Relaxed structures from a DFT study of an S vacancy near the interface of amorphous HfO2 on monolayer MoS2

They can include metastable forms and reference structures, such as a clean host or a free molecule. Learned potentials proposed many of the starting structures, and made any amorphous part.

A reaction's end (H10Hf46Mo16O96S31, charge +2), relaxed in HSE06+D3(BJ):
199
Lattice="12.6898 0 0 0 10.9897 0 0 0 19.6023" pbc="T T T"
S 7.658 1.209 1.528
S 4.503 1.255 1.538
S 9.271 3.973 1.538
S 10.88 6.721 1.538
S 12.47 9.479 1.55
S 1.355 1.215 1.551
S 10.867 1.224 1.567
S 2.95 3.986 1.632
S 6.037 3.983 1.56
S 12.48 3.97 1.561
S 1.383 6.731 1.585
S 7.664 6.743 1.555
S 4.49 6.754 1.614
S 2.928 9.521 1.557
S 6.104 9.51 1.569
S 9.275 9.488 1.588
Mo 6.077 0.349 3.082
Mo 9.254 0.329 3.099
Mo 12.459 0.307 3.11
Mo 2.939 0.35 3.094
Mo 1.358 3.028 3.131
Mo 4.513 3.017 3.124
Mo 7.655 3.057 3.059
Mo 10.863 3.067 3.086
Mo 6.094 5.823 3.111
Mo 9.266 5.818 3.066
Mo 12.465 5.811 3.093
Mo 1.357 8.576 3.108
Mo 4.517 8.615 3.118
Mo 7.673 8.568 3.109
Mo 10.884 8.552 3.081
Mo 2.949 5.831 3.166
H 4.513 1.3 4.082
S 1.36 1.207 4.647
S 10.842 1.245 4.622
S 7.64 1.255 4.62
S 6.128 3.967 4.628
S 9.255 3.984 4.596
S 12.429 3.982 4.63
S 7.698 6.73 4.633
S 10.851 6.713 4.606
S 2.945 9.534 4.643
S 6.088 9.537 4.644
S 9.289 9.458 4.606
S 12.453 9.462 4.63
S 1.333 6.755 4.663
S 4.545 6.779 4.672
S 2.804 4.018 4.786
H 3.982 3.258 5.045
H 9.123 10.137 6.701
O 2.456 2.067 7.147
H 9.071 3.454 7.147
H 11.128 7.465 7.128
O 11.854 10.69 7.211
O 12.062 2.601 7.272
O 12.062 7.559 7.332
O 9.127 10.864 7.324
H 6.277 5.49 7.456
O 6.702 6.359 7.525
Hf 10.719 1.239 7.581
O 1.582 4.819 7.573
O 3.598 6.687 7.604
O 5.283 3.941 7.746
O 4.274 9.859 7.786
O 8.975 2.843 7.89
O 1.868 9.834 7.903
O 5.134 1.148 8.214
Hf 3.057 0.566 8.29
Hf 1.026 2.911 8.306
Hf 3.574 4.806 8.3
O 10.975 5.058 8.302
Hf 12.62 9.333 8.381
Hf 0.067 5.871 8.548
O 7.533 9.05 8.46
Hf 3.214 8.291 8.606
Hf 6.548 2.644 8.655
Hf 5.943 10.279 8.829
O 1.248 7.583 9.011
O 7.465 0.738 9.224
Hf 7.178 7.12 9.244
O 1.034 1.17 9.258
O 9.072 6.478 9.416
O 10.669 8.886 9.37
Hf 9.072 10.11 9.402
O 10.474 0.736 9.455
O 2.928 3.261 9.549
O 7.461 4.415 9.531
O 5.266 8.15 9.543
Hf 9.59 4.455 9.591
O 0.516 4.303 9.836
O 3.699 5.584 10.169
O 3.139 0.215 10.287
O 0.41 9.766 10.32
O 12.186 6.595 10.426
O 5.915 2.592 10.51
O 11.082 3.237 10.563
O 3.023 8.33 10.72
O 8.428 8.592 10.831
O 5.763 10.629 10.758
Hf 10.196 7.396 10.92
O 8.527 2.694 11.019
O 6.462 6.268 11.046
Hf 1.141 0.573 11.164
Hf 0.85 8.005 11.152
Hf 10.282 1.621 11.326
Hf 4.593 7.043 11.277
O 8.847 10.984 11.298
Hf 7.076 1.118 11.421
O 10.248 5.391 11.352
Hf 2.955 4.018 11.456
Hf 6.835 4.211 11.545
Hf 12.188 4.714 11.613
Hf 4.018 10.261 11.844
O 1.505 5.426 11.94
O 1.787 2.341 12.073
O 11.623 8.314 12.098
O 12.032 0.817 12.185
O 4.888 4.284 12.289
O 5.19 8.658 12.47
O 2.048 10.292 12.456
Hf 8.261 9.357 12.75
O 4.538 0.699 13.019
O 6.854 2.483 13.033
O 8.175 4.739 13.03
O 9.27 7.455 12.972
O 1.505 7.924 12.998
O 3.758 6.587 13.121
O 7.118 10.927 13.162
O 9.804 1.748 13.299
O 12.306 3.626 13.345
O 9.953 9.888 13.51
O 12.192 6.2 13.624
O 2.788 4.063 13.668
Hf 1.783 6.115 13.956
Hf 11.058 7.999 14.03
Hf 11.184 0.409 14.124
Hf 1.321 2.642 14.123
O 6.021 6.016 14.197
Hf 8.54 3.083 14.272
Hf 5.017 7.801 14.315
Hf 5.896 0.959 14.424
Hf 4.642 4.526 14.432
Hf 8.056 6.35 14.389
O 7.18 8.38 14.375
Hf 1.602 9.498 14.355
O 12.257 9.64 14.519
O 1.701 0.584 14.652
O 3.557 9.158 14.817
O 4.798 2.566 15.14
Hf 11.574 4.838 15.147
O 10.004 6.242 15.117
O 12.452 1.81 15.338
O 0.939 4.604 15.296
O 1.363 7.583 15.343
O 10.192 3.335 15.444
O 7.523 1.856 15.523
O 7.825 4.6 15.515
O 3.433 5.876 15.458
O 5.707 10.377 15.656
O 10.193 0.597 15.805
O 9.962 8.773 15.868
O 2.268 2.638 16.095
O 5.241 7.875 16.349
O 11.997 6.587 16.4
O 7.848 7.016 16.475
Hf 7.063 8.983 16.548
O 5.286 4.574 16.609
O 1.648 9.722 16.621
Hf 1.282 0.767 16.697
Hf 3.885 9.561 16.825
Hf 11.232 2.143 17.018
Hf 4.233 2.501 17.092
O 11.843 4.131 17.141
Hf 10.188 7.171 17.09
Hf 0.832 7.771 17.211
O 8.083 10.587 17.174
O 3.336 0.581 17.303
Hf 1.226 4.03 17.265
Hf 7.195 5.144 17.317
Hf 10.271 10.239 17.327
O 12.074 0.183 17.415
Hf 3.798 6.031 17.425
Hf 7.753 1.624 17.483
O 1.635 5.967 17.84
O 3.067 7.964 17.8
O 5.807 1.617 17.933
O 11.64 8.501 17.928
O 0.56 2.265 18.009
O 3.25 4.041 18.055
O 5.644 9.532 18.134
O 9.741 1.363 18.189
O 7.786 3.508 18.161
O 9.182 5.719 18.229
O 9.017 8.577 18.261
H 5.826 10.439 18.417
H 9.562 4.892 18.532
O 5.663 6.194 18.534
H 5.819 7.091 18.84
H 8.936 8.422 19.2

A reaction's end (H10Hf46Mo16O96S31, charge +2), relaxed in HSE06+D3(BJ):
199
Lattice="12.6898 0 0 0 10.9897 0 0 0 19.6023" pbc="T T T"
S 1.267 1.374 1.54
S 7.598 1.377 1.535
S 7.606 6.898 1.544
S 10.796 6.875 1.526
S 12.388 9.645 1.532
S 2.838 9.668 1.526
S 6.045 9.672 1.548
S 4.428 1.405 1.622
S 10.793 1.392 1.574
S 2.882 4.128 1.621
S 5.983 4.138 1.593
S 9.197 4.123 1.562
S 12.397 4.123 1.563
S 1.281 6.885 1.553
S 4.427 6.915 1.594
S 9.201 9.661 1.57
Mo 2.811 0.476 3.081
Mo 6.047 0.481 3.085
Mo 9.189 0.491 3.104
Mo 12.38 0.467 3.107
Mo 1.292 3.213 3.125
Mo 7.586 3.225 3.091
Mo 10.796 3.226 3.105
Mo 2.848 5.989 3.127
Mo 6.037 5.997 3.105
Mo 9.196 5.98 3.07
Mo 12.38 5.971 3.082
Mo 1.275 8.721 3.083
Mo 7.606 8.724 3.091
Mo 10.806 8.71 3.062
Mo 4.441 8.778 3.093
Mo 4.438 3.203 3.201
H 4.415 1.821 4.488
S 1.277 1.375 4.637
S 7.586 1.405 4.633
S 10.778 1.395 4.63
S 9.195 4.152 4.62
S 12.373 4.152 4.638
S 1.255 6.903 4.64
S 4.452 6.939 4.645
S 7.632 6.905 4.629
S 10.779 6.881 4.599
S 9.22 9.61 4.586
S 12.378 9.607 4.608
S 2.856 9.674 4.615
S 6.018 9.678 4.626
S 2.807 4.193 4.692
S 6.081 4.198 4.658
H 4.364 2.589 4.935
H 9.124 10.14 6.705
O 2.478 2.033 7.137
H 11.142 7.443 7.126
H 9.091 3.443 7.151
O 11.863 10.677 7.215
O 12.085 2.585 7.261
O 12.076 7.538 7.331
O 9.14 10.862 7.335
H 6.305 5.46 7.459
O 6.73 6.33 7.521
Hf 10.736 1.231 7.591
O 1.596 4.799 7.571
O 3.618 6.664 7.598
O 5.31 3.912 7.749
O 4.289 9.831 7.781
O 8.997 2.825 7.888
O 1.881 9.808 7.897
O 5.153 1.12 8.205
Hf 3.071 0.538 8.288
Hf 1.052 2.889 8.293
Hf 3.594 4.78 8.279
O 10.989 5.036 8.3
Hf 12.632 9.312 8.377
Hf 0.083 5.846 8.545
O 7.55 9.03 8.455
Hf 3.228 8.264 8.603
Hf 6.566 2.619 8.659
Hf 5.957 10.254 8.829
O 1.263 7.56 9.008
O 7.479 0.714 9.23
Hf 7.195 7.1 9.241
O 1.05 1.149 9.253
O 9.088 6.457 9.416
O 10.683 8.866 9.369
Hf 9.088 10.092 9.405
O 10.49 0.717 9.462
O 2.946 3.237 9.536
O 7.48 4.388 9.534
O 5.283 8.125 9.539
Hf 9.606 4.435 9.591
O 0.53 4.275 9.832
O 3.713 5.559 10.154
O 3.152 0.188 10.285
O 0.424 9.743 10.316
O 12.201 6.571 10.424
O 5.928 2.567 10.512
O 11.093 3.215 10.562
O 3.039 8.304 10.716
O 8.442 8.57 10.829
O 5.775 10.604 10.757
Hf 10.211 7.375 10.92
O 8.538 2.668 11.026
O 6.479 6.244 11.041
Hf 0.865 7.982 11.148
Hf 1.154 0.55 11.16
Hf 10.295 1.6 11.332
Hf 4.607 7.012 11.271
O 8.862 10.961 11.302
Hf 7.088 1.093 11.423
Hf 2.967 3.994 11.443
O 10.263 5.37 11.352
Hf 6.849 4.187 11.545
Hf 12.204 4.69 11.609
Hf 4.03 10.232 11.842
O 1.52 5.403 11.934
O 1.8 2.318 12.065
O 11.637 8.292 12.097
O 12.046 0.793 12.187
O 4.899 4.265 12.281
O 5.205 8.629 12.465
O 2.058 10.266 12.45
Hf 8.274 9.332 12.749
O 4.551 0.672 13.017
O 6.863 2.46 13.036
O 8.19 4.715 13.032
O 9.283 7.43 12.972
O 1.519 7.898 12.994
O 3.771 6.561 13.116
O 7.131 10.901 13.163
O 9.816 1.722 13.304
O 12.32 3.602 13.341
O 9.965 9.861 13.514
O 12.206 6.175 13.622
O 2.801 4.037 13.66
Hf 1.796 6.089 13.952
Hf 11.072 7.974 14.03
Hf 11.197 0.383 14.127
Hf 1.334 2.617 14.117
O 6.036 5.989 14.194
Hf 8.552 3.058 14.275
Hf 5.027 7.772 14.309
Hf 5.907 0.935 14.422
Hf 4.654 4.499 14.427
Hf 8.07 6.326 14.392
O 7.191 8.354 14.374
Hf 1.615 9.473 14.35
O 12.271 9.615 14.517
O 1.714 0.559 14.647
O 3.572 9.134 14.809
O 4.811 2.542 15.139
Hf 11.588 4.813 15.146
O 10.019 6.219 15.118
O 12.465 1.784 15.336
O 0.953 4.577 15.291
O 1.379 7.557 15.338
O 10.205 3.31 15.444
O 7.538 1.826 15.524
O 7.841 4.578 15.518
O 3.446 5.848 15.454
O 5.718 10.352 15.653
O 10.207 0.568 15.809
O 9.984 8.747 15.876
O 2.283 2.612 16.09
O 5.248 7.846 16.343
O 12.016 6.556 16.4
O 7.862 6.998 16.484
Hf 7.066 8.958 16.541
O 5.302 4.55 16.607
O 1.664 9.697 16.614
Hf 1.297 0.743 16.692
Hf 3.894 9.534 16.82
Hf 11.246 2.117 17.017
Hf 4.248 2.473 17.092
O 11.857 4.104 17.139
Hf 10.213 7.146 17.094
Hf 0.854 7.743 17.209
O 8.098 10.546 17.185
O 3.349 0.555 17.299
Hf 1.242 4.004 17.26
Hf 7.209 5.119 17.319
Hf 10.293 10.211 17.336
O 12.092 0.158 17.415
Hf 3.814 6.003 17.422
Hf 7.768 1.591 17.483
O 1.655 5.937 17.842
O 3.079 7.938 17.797
O 5.822 1.585 17.93
O 11.678 8.474 17.927
O 0.575 2.241 18.004
O 3.265 4.011 18.051
O 5.652 9.501 18.129
O 9.757 1.332 18.19
O 7.802 3.478 18.155
O 9.199 5.692 18.228
O 9.077 8.55 18.296
H 5.835 10.408 18.413
H 9.58 4.863 18.523
O 5.671 6.162 18.54
H 5.828 7.056 18.855
H 9.026 8.354 19.229
